{"compound": "Ag3TaSe4", "space_group": "P-43m", "method": "HSE06 hybrid DFT", "computed smallest direct gap [eV]": 2.93, "computed band gap in the presence of spin-orbit coupling [eV]": 2.45, "computed minimum direct band gap with spin-orbit coupling [eV]": 2.90}
{"compound": "calcium scandate (CaSc2O4)", "space_group": "No. 227", "method": "HSE06 hybrid DFT", "computed smallest direct gap [eV]": 5.80, "computed band gap in the presence of spin-orbit coupling [eV]": 5.57}
{"compound": "Ba1 F4 Ge1", "space_group": "No. 129", "method": "r2SCAN+rVV10", "computed smallest direct gap [eV]": 4.41}
{"compound": "Cu1 F6 Pb1 Rb2", "space_group": "No. 87", "method": "HSE06 hybrid DFT", "computed smallest direct gap [eV]": 3.81, "computed band gap in the presence of spin-orbit coupling [eV]": 3.77}
{"compound": "C10H20MoN2O2", "space_group": "No. 2", "method": "HSE06 hybrid DFT", "computed smallest direct gap [eV]": 3.08, "computed band gap in the presence of spin-orbit coupling [eV]": 3.07}
{"compound": "Ba2MnAs2", "space_group": "Ibam", "method": "HSE06 hybrid DFT", "computed smallest direct gap [eV]": 1.23}
{"compound": "Cd2 Cs3 F9 Sr1", "space_group": "No. 164", "method": "HSE06 hybrid DFT", "computed smallest direct gap [eV]": 6.43, "computed band gap in the presence of spin-orbit coupling [eV]": 6.42}
{"compound": "Cs2 Li2 Pa1 Se4", "space_group": "No. 12", "method": "r2SCAN+rVV10", "computed smallest direct gap [eV]": 0.87, "computed band gap in the presence of spin-orbit coupling [eV]": 0.73}